{"formula": "Zr8GeSi7", "sg": "#6", "xc": "GGA-PBEsol", "B_0 [GPa]": 150}